First-principles data

hybrid DFT (HSE06) gives SrVF6 [R-3m] (+1% biaxial strain in the (11-20) plane) a lattice strain Δd/d0 of the (112̄0) planes of -1.868 %.